Calculated properties

Crystal & Case & Functional & Remark & Result \\
\hline
AlN(0001) with 0.75 ML NH$_{2}$ and 0.25 ML NH$_{3}$ on the surface Al atoms, after the reaction N-H* + MoOF$_{4}$ → N-MoOF$_{3}$* + HF & H2 adsorbed, slab cell with a surface area of 1.00 nm² & transition-state theory on optB88-vdW//r²SCAN+rVV10 & not checked against measurements; the polar slab has an unscreened field; the precursor's own reaction is doubtful; the reference surface relaxed to a lower form & decadic logarithm of the molecular desorption rate constant in s⁻¹ at 350 °C 13.1; decadic logarithm of the molecular desorption rate constant in s⁻¹ at 450 °C 13.0 \\
amorphous Al$_{2}$O$_{3}$ with 7.2 × 10¹⁴ F atoms/cm² & tricarbonyl(trimethylenemethane)ruthenium adsorbed on a full inhibitor layer of aniline (bound by aniline → aniline*; 0.9 per nm²), slab cell with a surface area of 1.11 nm² & r²SCAN+rVV10 & one patch of a glass that a learned potential made; the slab has a lower form & shortest O–Al distance between the molecule and the surface (O in the molecule, Al in the surface) 2.55 Å; Ru height of the precursor above the pristine layer's top heavy atom 0.7 Å; total Bader charge of the adsorbed molecule 0.00 e \\